[r²SCAN+rVV10//rev-vdW-DF2] the reaction Ta(CH3O)4(NH3)* → Ta(CH3O)3(NH3)* + CH3O* on N-terminated ε-TaN(10-11) (remark: the same calculation in rev-vdW-DF2 missed its lab check; the barrier may be too low, as DFT didn't follow the whole path): forward barrier E_a,fwd, referenced to the adsorbed reactant = 0.41 eV